| Crystal | System | Functional | Al-H bond length within the adsorbate [Å] |
|---|---|---|---|
| AlH(C5H7O2) at the Al/Co-terminated CoAl (110) surface | acac: acetylacetonate | rev-vdW-DF2 | 2.01 |
| AlH(C5H7O2) at the Al/Ni-terminated NiAl (110) surface | acac: acetylacetonate | rev-vdW-DF2 | 1.81 |
| AlH(acac) adsorbed on Al/Rh-terminated RhAl(110) | acac: acetylacetonate | rev-vdW-DF2 | 1.94 |